{"compound": "MgScSn2", "space_group": "#123", "method": "HSE06", "remark": "without LO-TO splitting", "highest zone-center phonon frequency [cm⁻¹]": 221}
{"compound": "CPb3", "space_group": "#156", "method": "r²SCAN", "remark": "without LO-TO splitting", "highest zone-center phonon frequency [cm⁻¹]": 490}
{"compound": "ordered InSb0.75P0.25", "space_group": "#8", "system": "-1% uniaxial strain along [001]", "method": "SevenNet-l3i5 (machine-learned potential)", "remark": "without LO-TO splitting", "highest zone-center phonon frequency [cm⁻¹]": 283}
{"compound": "CoPd5", "space_group": "#189", "system": "+0.75% biaxial strain in the (10-10) plane", "method": "PBEsol", "remark": "without LO-TO splitting", "highest zone-center phonon frequency [cm⁻¹]": 226}
{"compound": "Ti3S", "space_group": "#167", "method": "HSE06", "remark": "without LO-TO splitting", "highest zone-center phonon frequency [cm⁻¹]": 509}
{"compound": "ZrRhAg2", "space_group": "I4/mmm", "method": "PBEsol", "remark": "without LO-TO splitting", "highest zone-center phonon frequency [cm⁻¹]": 204}
{"compound": "NaAuZn2Sn", "space_group": "#107", "method": "r²SCAN", "remark": "without LO-TO splitting", "highest zone-center phonon frequency [cm⁻¹]": 173}
{"compound": "WMoO6", "space_group": "R3m", "system": "at 6 GPa", "method": "PBEsol", "remark": "without LO-TO splitting", "highest zone-center phonon frequency [cm⁻¹]": 1081}
{"compound": "VMnGa2", "space_group": "F-43m", "system": "on the lattice of VMnAl2", "method": "r²SCAN", "remark": "doubtful: a control may not isolate what it is meant to, or may not be quite as described; without LO-TO splitting", "highest zone-center phonon frequency [cm⁻¹]": 266}
{"compound": "LiTlZrF6", "space_group": "P312", "system": "on the lattice of LiTlTiF6", "method": "PET-OMat-S (machine-learned potential)", "remark": "without LO-TO splitting", "highest zone-center phonon frequency [cm⁻¹]": 569}
{"compound": "Hf3Rh6Zn2Ga", "space_group": "#71", "system": "at 15 GPa", "method": "PBEsol", "remark": "without LO-TO splitting", "highest zone-center phonon frequency [cm⁻¹]": 240}
{"compound": "NbAg2", "space_group": "#191", "system": "at 12 GPa", "method": "PBEsol", "remark": "without LO-TO splitting", "highest zone-center phonon frequency [cm⁻¹]": 231}